DFT results

When the (010) face of Hg2CdTe3 [Cc] is calculated with r2SCAN+rVV10, the E_surf is 0.29 J m⁻². We ran r2SCAN+rVV10 on Sr4Se3 [R-3m] and found that its shear modulus is 19 GPa and its Young's modulus is 49 GPa. When the (100) surface of Hf3Ga2Sb [Pbcm] is calculated with the study of adsorption in HSE06+D4 (starting from r2SCAN's structures), the energy of adsorption of hydrogen from D4-corrected HSE06 is -1.07 eV, the energy of adsorption of CO from the D4-corrected HSE06 hybrid functional is -2.32 eV and the HSE06-D4 adsorption energy of H relative to that of CO is 1.25 eV. When KNdTe4 [P4/nbm] is calculated with HSE06 (remark: 4f levels left out), the computed smallest valence-to-conduction band separation at the same k-point is 1.58 eV.